monoclinic (P21/c) Hf0.5Zr0.5O2 with Gd on 6.25% of the cation sites, Ti on 3.12% of the cation sites and compensating vacancies on 1.56% of the O sites, stress-free, one quasi-random Zr15Hf14Gd2TiO63 cell; r2SCAN+rVV10; average transverse effective charge Z*_T of Gd 4.01 e; average transverse effective charge Z*_T of Hf 5.16 e; average transverse effective charge Z*_T of Zr 5.26 e; average transverse effective charge Z*_T of Ti 4.68 e; average transverse effective charge Z*_T of O -2.60 e